According to ωB97M-V/SMD//B3LYP-D4, Si–Si bond cleavage by aqueous NH$_2$O⁻ at the (111)-like Si(OH)-Si corner site of the H-terminated Si10 cage cluster (3 further explicit waters, etchant at 1 mol/L, associative path) (remark: this method missed its lab check; the change with temperature is unreliable) has an activation free energy at 80 °C (largest rise from the reactants or any earlier minimum) of 38.9 kJ mol⁻¹ and a log10 of the pseudo-first-order Eyring rate constant per bond in s⁻¹ at 80 °C and 1 mol/L etchant of 7.1. According to ωB97M-V/SMD//B3LYP-D4, the aqueous cleavage of the Si-N bond of Si(OPO(OH)2)(OH)2-NHSiH3 (a cluster model of nitride in phosphoric acid) by HF with HCl (3 further explicit waters, etchant at 1 mol/L, its parts already together, associative path) (remark: this method missed its lab check; the change with temperature is unreliable; ωB97M-V's Si-N barriers are far below those from measured etch rates) has an activation free energy at 80 °C (largest rise from the reactants or any earlier minimum) of 19.0 kJ mol⁻¹ and a log10 of the per-bond transition state theory rate in s⁻¹ at 80 °C with 1 M preformed etchant complex of 10.1.